DFT-PBEsol gives CoPtRu6Si8 in Pm an electronic density of states near the Fermi level (within about 0.4 eV) of 0.554 states/eV per atom, a degree of spin polarisation around E$_{F}$ of -4.44 % and a maximum local spin moment of 0.429 μ_B.
DFT-PBEsol predicts that As$_{6}$Ba$_{4}$BiMg$_{8}$Sn in I-42m, No. 121 has a heat of formation of -0.64 eV per atom.
DFT (r2SCAN) gives Ge₄SSeTe₂ in Cmmm a lattice constant a of 8.147 Å, a lattice parameter b of 11.53 Å, a c lattice constant of 4.077 Å, a volumetric mass density of 5.696 g/cm^3 and a nearest-neighbor distance averaged over all atoms of 2.834 Å.
MACE-MPA-0 (machine-learned potential) gives Ga$_{2}$NiRu$_{2}$ in I4mm, No. 107 a G$_{VRH}$ of 69.15 GPa, a Hill-averaged Young's modulus of 185.4 GPa, a C$_{11}$ of 248.9 GPa, a C$_{12}$ of 153.9 GPa, a C$_{13}$ of 172.6 GPa and a C$_{33}$ of 251.2 GPa.
DFT-PBEsol gives Mg2Zn3O5 in Imm2 (-4.5% biaxial strain in the (001) plane, other dimensions held) an elastic strain energy of 48.49 meV/atom and a mean in-plane stress σ$_{∥}$ (positive = tensile) of -15.67 GPa.
EAM (force field) gives NiPd$_{4}$ in I4/mmm, No. 139 a volume of 14.1 Å³ per atom.
PET-OMat-S (machine-learned potential) gives PtZr in Pm-3m a heat of formation of -0.94 eV per atom. Experimentally, PtZr (Cmcm) has a formation enthalpy of -190 kJ/mol.
r²SCAN+rVV10 gives CS$_{2}$ in R-3c, No. 167 an effective mass of electrons of 2.30 m_0.